Simulation summary

## Zr₆ZnBi₂ [P6̄2m, hexagonal]
DFT (r2SCAN) results
heat of formation: -0.41 eV per atom

## ZnGa₂GeO₆ [Pna2₁, orthorhombic]
DFT (r2SCAN) results
heat of formation: -1.89 eV per atom